First-principles data

## Rh thermal ALD process [RhCl(PF3)2]2/CH3CH2OH on Rh(111), doses: 10 Pa for 2 s then 100 Pa for 10 s, with 5 s purges
a mean-field microkinetic model on optB88-vdW//rev-vdW-DF2 (worse than guessing on published processes) results
remark: this model missed its lab check; unlimited, CVD-like growth from an endless supply of gas, with solid C favoured
net growth per cycle (GPC) of Rh at 400 °C: 0.70 atoms/nm²